First-principles data

| compound | symmetry | theory | net spin moment [μ_B/atom] |
|---|---|---|---|
| BeGe20Si10N40 | Pm, #6 | r2SCAN meta-GGA | 0.00 |
| LaRhPdSi2 | I-4m2, #119 | r2SCAN meta-GGA | 0.00 |
| Pb3O5 | Cmce | r2SCAN meta-GGA | 0.00 |
| Sr2Ag5Sn3 | Ibam, #72 | r2SCAN meta-GGA | 0.00 |
| Ag5InTe4 | P-42m, #111 | r2SCAN+rVV10 | 0.00 |
| Ti2Fe4AlSb | P4/mmm, #123 | BEEF-vdW | 0.00 |
| Zr30BeIn4CBi18 | P-31m, #162 | r2SCAN meta-GGA | 0.00 |
| half-Heusler lithium zinc antimonide | - | r2SCAN meta-GGA | 0.00 |